1. F diffusion in bulk Rh: PBEsol (remark: the same calculation in r2SCAN missed its lab check) Em of the substitutional F–Rh vacancy pair 2.00 eV, interstitial F migration barrier 0.84 eV